Simulation summary

Calculations on potassium incorporated on the lithium sublattice (6-fold site) in monoclinic CrLi2Cl4 (C2/c, #15) (1 out of 8) with DFT (PBEsol) (remark: not the ground state) yield a net spin moment of the cell of 16 μB and a largest spin moment on one atom of 3.497 μB.
Calculations on lead incorporated on the silver sublattice in hexagonal CuAgK2Te2 (P-6m2, #187) (1 out of 4) with r2SCAN meta-GGA (remark: doubtful: the moment doesn't fit the electron count, so bands are partly filled on this k-mesh) yield a net spin moment of the cell of 0.778 μB and a largest spin moment on one atom of 0.228 μB.
With DFT (PBEsol), we obtain for a neutral magnesium-site vacancy (site 3 of 3) in monoclinic Mg3S2Se (Cc, #9) (cell size N_atoms = 48) (remark: doubtful: the cell isn't fully relaxed) a net spin moment of the cell of 2 μB and a largest spin moment on one atom of 0.345 μB.
Calculations on bismuth incorporated on the tin sublattice in monoclinic SnAu2Cs2S4 (C2/c, #15) (1 out of 4) with r2SCAN meta-GGA yield a net spin moment of the cell of 1 μB and a largest spin moment on one atom of 0.157 μB.
Calculations on Ge substituting for Ga (site 1 of 6) in InGa6P3As4 (R3m) (1 in 18) with r2SCAN meta-GGA (remark: doubtful) yield a net spin moment of the cell of 0.375 μB and a largest spin moment on one atom of 0.059 μB.
With r2SCAN meta-GGA, we obtain for nickel incorporated on the zinc sublattice in monoclinic ZnWO4 (zinc tungsten oxide) (P2/c, #13) (1 out of 4) a net spin moment of the cell of 2 μB and a largest spin moment on one atom of 1.683 μB.
With HSE06 hybrid DFT, we obtain for aluminum incorporated on the lead sublattice in rhombohedral PtPbNi2O6 (R3, #146) (1 out of 4) a net spin moment of the cell of 1 μB and a largest spin moment on one atom of 1.717 μB.
Calculations on palladium incorporated on the lead sublattice in rock salt lead(II) selenide (1 out of 16) with MS-PBEl (remark: doubtful: the moment doesn't fit the electron count, so bands are partly filled on this k-mesh) yield a net spin moment of the cell of 1.249 μB and a largest spin moment on one atom of 0.671 μB.